Simulation summary

Task: estimate the rev-vdW-DF2 result for MoSTe₃W (space group #26).
Answer: maximum first-shell Te–neighbour separation r_max 2.742 angstrom

Task: estimate the LDA result for Zn3CTe (space group Pmmm).
Answer: maximum first-shell Te–neighbour separation r_max 2.696 angstrom

Task: estimate the rev-vdW-DF2 result for SSeTe₆Ti₂W₂ (space group #6) (+0.75% biaxial strain in the (001) plane).
Answer: maximum first-shell Te–neighbour separation r_max 2.813 angstrom and ε_⊥ (normal to the (001) plane) -0.522 %

Q: What does PBE+D3(BJ) give for Al₄Se₃Te₃ (space group #10) (-0.75% biaxial strain in the (001) plane)?
A: The maximum first-shell Te–neighbour separation r_max is 2.862 angstrom and the ε_⊥ (normal to the (001) plane) is 1.044 %.

Q: What does rVV10 give for Mo4Se3Te5 (space group Pm) (+3% uniaxial strain along [010])?
A: The maximum first-shell Te–neighbour separation r_max is 2.841 angstrom and the mean transverse normal strain is -1.253 %.

Q: What does GGA-PBE give for CdZnTe2 (space group Pmm2) (+0.5% biaxial strain in the (001) plane)?
A: The maximum first-shell Te–neighbour separation r_max is 2.851 angstrom and the ε_⊥ (normal to the (001) plane) is -0.589 %.

Task: estimate the rev-vdW-DF2 result for Mo₂S₃Te₅W₂ (space group #6) (-1.2% biaxial strain in the (001) plane).
Answer: maximum first-shell Te–neighbour separation r_max 2.743 angstrom and ε_⊥ (normal to the (001) plane) 0.592 %

Task: estimate the GGA-PBEsol result for Pb5Se2Te3 (space group C2/m) (-0.5% biaxial strain in the (001) plane).
Answer: maximum first-shell Te–neighbour separation r_max 3.250 angstrom and ε_⊥ (normal to the (001) plane) 0.311 %

Q: What does rev-vdW-DF2 give for GeMgTe₃ (space group #6) (-2.4% biaxial strain in the (001) plane)?
A: The maximum first-shell Te–neighbour separation r_max is 3.107 angstrom and the ε_⊥ (normal to the (001) plane) is 2.119 %.

Task: estimate the GGA-PBE result for MnTe₃Zn₂ (space group #8) (-1.6% uniaxial strain along [100]).
Answer: maximum first-shell Te–neighbour separation r_max 2.721 angstrom and mean transverse normal strain 0.458 %

Q: What does GGA-PBEsol give for Cd₅HgSe₃Te₃ (space group #8) (+1% uniaxial strain along [100])?
A: The maximum first-shell Te–neighbour separation r_max is 2.817 angstrom and the mean transverse normal strain is -0.364 %.

Q: What does GGA-PBEsol give for CoMnTe₂ (space group #51) (-1% biaxial strain in the (001) plane)?
A: The maximum first-shell Te–neighbour separation r_max is 2.688 angstrom and the ε_⊥ (normal to the (001) plane) is 0.538 %.